DFT results

1. Sc₄Hf₂TlIn (P4/mmm, #123), 1:1 superlattice: HISS calculated bandgap 0.0 eV